Calculated properties

2H-AlN, Au_Al defect, charge +1, spin 3/2, about C3v symmetry, nucleus: N with 3 Al at 1.89 to 1.90 Å and 1 Au at 2.12 Å, 2.12 Å from the atom with the most spin by HSE => ¹⁴N principal hyperfine coupling constant (smallest in magnitude) 0.17 MHz, intermediate-magnitude principal value of the ¹⁴N hyperfine tensor 0.17 MHz, largest-magnitude principal value of the ¹⁴N hyperfine tensor 17.3 MHz, core-polarization correction to the ¹⁴N Fermi-contact hyperfine coupling -7.08 MHz
cubic BN, C_N-Si_B pair, charge +1, spin 1/2, about C3v symmetry, nucleus: N with 3 B at 1.57 Å and 1 Si at 1.69 Å, 2.81 Å from the atom with the most spin, mean of 3 alike by HSE (remark: probably depends on the cell's size) => ¹⁴N principal hyperfine coupling constant (smallest in magnitude) -0.44 MHz, intermediate-magnitude principal value of the ¹⁴N hyperfine tensor -0.45 MHz, largest-magnitude principal value of the ¹⁴N hyperfine tensor 4.75 MHz, core-polarization correction to the ¹⁴N Fermi-contact hyperfine coupling -1.64 MHz
wurtzite GaN [P63mc], Ca_Ga-In_Ga pair, charge +1, spin 1, about Cs symmetry, nucleus: N with 3 Ga at 1.96 to 1.99 Å and 1 Ca at 2.26 Å, with the most spin, mean of 2 alike by HSE => ¹⁴N principal hyperfine coupling constant (smallest in magnitude) -3.99 MHz, intermediate-magnitude principal value of the ¹⁴N hyperfine tensor -4.01 MHz, largest-magnitude principal value of the ¹⁴N hyperfine tensor 49.0 MHz, core-polarization correction to the ¹⁴N Fermi-contact hyperfine coupling -18.0 MHz
β-Si3N4 [P63/m], Pd on Si's site, charge -3, spin 1/2, about C1 symmetry, nucleus: N with 2 Si at 1.65 Å and 1 Pd at 2.13 Å, 2.13 Å from the atom with the most spin by HSE => ¹⁴N principal hyperfine coupling constant (smallest in magnitude) 42.6 MHz, intermediate-magnitude principal value of the ¹⁴N hyperfine tensor 42.9 MHz, largest-magnitude principal value of the ¹⁴N hyperfine tensor 63.9 MHz, core-polarization correction to the ¹⁴N Fermi-contact hyperfine coupling -6.28 MHz